Computed values

| Crystal | Case | Method | Remark | Core-level In 3d binding-energy shift (relative to its element's mean in the defect-free film) [eV] |
|---|---|---|---|---|
| InGaZnO4 quenched into the amorphous state at 270 K ps⁻¹ | In atom (with a share of the trapped electrons; neighbours O at 2.10, 2.20, 2.36 and 2.37 Å; nearest metal Ga at 2.64 Å; 2.53 Å from the defect) at interstitial H (charge -1; as a hydroxyl; nearest metals Zn at 2.4 Å, Zn at 2.4 Å, In at 2.5 Å, Ga at 2.6 Å and In at 2.6 Å) | HSE06 ΔSCF on r²SCAN geometries | not checked against measurements; a learned potential made the glass; metals trap two of the electrons, and in HSE06 such forms are almost never as stable as charge +1; without the cell's charged background, about 0.2 eV higher per unit of positive charge | -0.25 |